DFT results

When B2 TiRu (Pm-3m) (+1.2% uniaxial strain along [110]) is calculated with DFT-PBE, the density of states within about 0.2 eV of the Fermi level is 0.257 states/eV per atom, the mean Fermi velocity is 7.011 10⁵ m/s, the energy relative to the unstrained cell is 1.451 meV/atom and the uniaxial stress, positive in tension is 2.969 GPa.

When L12 TiPt3 (Pm-3m) (on the lattice of TiAl3) is calculated with DFT-PBEsol (remark: doubtful), the density of states within about 0.2 eV of the Fermi level is 0.385 states/eV per atom.

We ran DFT-PBEsol on LuNbSe6 (Pm) and found that its density of states within about 0.2 eV of the Fermi level is 0.252 states/eV per atom.

When Hf3Se4Te2 (P-3m1) is calculated with PBE+D3(BJ), the density of states within about 0.2 eV of the Fermi level is 0.205 states/eV per atom.